DFT results

We ran PET-OMat-S (machine-learned potential) on Sc3CoB2C2 [Imm2] and found that its bulk modulus is 154 GPa. We ran GGA-PBEsol on tin carbide (Sn2C3) [R3m] and found that its energy of formation is 1.29 eV/atom.